{"formula": "L10 MnPd", "sg": "P4/mmm, #123", "case": "+1% (001) biaxial strain", "xc": "r2SCAN", "average DOS within approximately ±0.4 eV of the Fermi level [states/eV per atom]": 0.320, "max. Γ phonon freq. (computed cell) [cm-1]": 211.4, "max. atomic spin moment m_s [μB]": 4.260, "E_strained − E_unstrained [meV/atom]": 0.984, "average in-plane stress (tensile positive) [GPa]": 0.948, "lab value": "unstrained MnPd (CuAuI type, P4/mmm): ordered moment = 4.4 μB (for Mn, 298 K, neutron diffraction)"}
{"formula": "ZrTiCl4F2", "sg": "I4/mmm", "xc": "LDA", "average DOS within approximately ±0.4 eV of the Fermi level [states/eV per atom]": 0.538, "near-E_F spin polarization [%]": 53.98, "max. atomic spin moment m_s [μB]": 1.078}
{"formula": "orthorhombic Mg₃La₃Cu₂AuZn₃", "sg": "Imm2, #44", "xc": "PBEsol", "average DOS within approximately ±0.4 eV of the Fermi level [states/eV per atom]": 0.537, "Hill shear modulus [GPa]": 24.00, "Young's modulus (Voigt–Reuss–Hill average) [GPa]": 64.14, "max. Γ phonon freq. (computed cell) [cm-1]": 207.9, "MgLaCuZn–MgLaAuZn mixing energy (F4̄3m endmembers as reference) [meV/atom]": 2.124, "Poisson's ratio (Voigt–Reuss–Hill average)": 0.336}
{"formula": "monoclinic Ti₄Co₇Ni", "sg": "P2/m, #10", "case": "at p = 5 GPa", "xc": "r2SCAN", "average DOS within approximately ±0.4 eV of the Fermi level [states/eV per atom]": 1.271}
{"formula": "Sn7Ge4Si", "sg": "P3m1", "case": "+1.6% biaxial strain in the (0001) plane", "xc": "PBEsol", "average DOS within approximately ±0.4 eV of the Fermi level [states/eV per atom]": 0.135, "E_strained − E_unstrained [meV/atom]": 4.547, "average in-plane stress (tensile positive) [GPa]": 1.539}
{"formula": "orthorhombic TaNb₂Hg₆In₃", "sg": "Cmmm, #65", "case": "with the lattice vectors of TaNb₂Au₆In₃", "xc": "r2SCAN+D3(BJ)+SOC", "average DOS within approximately ±0.4 eV of the Fermi level [states/eV per atom]": 0.588}
{"formula": "monoclinic ScGe", "sg": "P2₁/m, #11", "xc": "rSCAN", "average DOS within approximately ±0.4 eV of the Fermi level [states/eV per atom]": 0.478}
{"formula": "tetragonal Pd₂CuIn", "sg": "I4/mmm, #139", "xc": "r2SCAN", "average DOS within approximately ±0.4 eV of the Fermi level [states/eV per atom]": 0.259}
{"formula": "cubic AgCuSb", "sg": "F4̄3m, #216", "xc": "PBEsol", "average DOS within approximately ±0.4 eV of the Fermi level [states/eV per atom]": 0.363}
{"formula": "tetragonal Zr₈Co₃Ni", "sg": "P422, #89", "xc": "r2SCAN", "average DOS within approximately ±0.4 eV of the Fermi level [states/eV per atom]": 1.093, "max. Γ phonon freq. (computed cell) [cm-1]": 218.8, "Zr₂Co–Zr₂Ni mixing energy (I4/mcm endmembers as reference) [meV/atom]": 5.249}
{"formula": "Sc3RuAg2", "sg": "P4/mmm", "xc": "HSE06", "average DOS within approximately ±0.4 eV of the Fermi level [states/eV per atom]": 0.509}
{"formula": "FeRuIr6", "sg": "Cmmm", "xc": "PBEsol", "remark": "not the ground state", "average DOS within approximately ±0.4 eV of the Fermi level [states/eV per atom]": 1.022, "near-E_F spin polarization [%]": 0.40, "Hill shear modulus [GPa]": 218.9, "Young's modulus (Voigt–Reuss–Hill average) [GPa]": 539.3, "max. Γ phonon freq. (computed cell) [cm-1]": 218.8, "max. atomic spin moment m_s [μB]": 2.328}